We ran DD-PBE0 on HSE06 geometries on beryllium substituting for silicon in 4H-carborundum (#186) (4H polytype, charge 0, spin 1, on the hexagonal site of Si, about Cs symmetry, nucleus: C with 1 Be at 1.85 Å and 3 Si at 1.86 to 1.88 Å, 3.14 Å from the atom with the most spin) and found that its carbon-13 contact hyperfine coupling is 14.0 MHz, its b(¹³C) (where A∥ = a + 2b) is 8.58 MHz and its ∫(ρ↑ − ρ↓) dV over the atom's Voronoi cell is 0.202 electrons. When the beryllium–vacancy pair in diamond (carbon) (charge -2, spin 1, about C3v symmetry, nucleus: C with 3 C at 1.51 to 1.52 Å, with the most spin, mean of 3 alike) is calculated with PBEsol on HSE06 geometries, the carbon-13 contact hyperfine coupling is 106 MHz, the b(¹³C) (where A∥ = a + 2b) is 22.6 MHz and the ∫(ρ↑ − ρ↓) dV over the atom's Voronoi cell is 0.426 electrons.